Simulation summary

1. NaBaP in No. 189: r²SCAN+rVV10 calculated density 3.77 g/cm3, signed distance to the hull of all other phases (positive above) -85 meV atom⁻¹, E_coh per atom 3.29 eV per atom
2. ThSCl₂ in No. 62, spin polarization neglected: r²SCAN+D4 atomic volume 24 Å^3/atom
3. disulfur difluoride in No. 5: r²SCAN+D4 ΔH_f -1.0 eV per atom
4. Lu₂CrFeSi₄ in No. 38: r2SCAN calculated density 7.34 g/cm3, E_coh per atom 4.97 eV per atom, electronic DOS g(E_F) 0.24 per eV per atom
5. MgS4 in C2: r²SCAN+rVV10 net spin moment 0.0 μ_B/atom
6. V₂O(PO₄) in No. 141: r²SCAN+U atomic volume 11 Å^3/atom
7. Nb₃Mo₃Rh₂ in No. 155: PBE net spin moment 0.0 μ_B/atom
8. EuAgAs in No. 194: PBE calculated density 7.75 g/cm3, signed distance to the hull of all other phases (positive above) 21 meV atom⁻¹, E_coh per atom 3.27 eV per atom, electronic DOS g(E_F) 0.23 per eV per atom [expt.: density 7.76 g/cm³ (Ni2In type, single crystal, X-ray density, X-ray diffraction)]
9. ordered Cs₀.₅K₀.₅LuO₂ in No. 10: r²SCAN+rVV10 calculated density 7.44 g/cm3, E_coh per atom 5.77 eV per atom
10. MgCrF₆ in No. 148: r2SCAN ΔH_f -3.2 eV per atom
11. RbCdAs in No. 187: HSEsol calculated bandgap 0.3 eV
12. BaLa₂S₄ in No. 63: r2SCAN net spin moment 0.0 μ_B/atom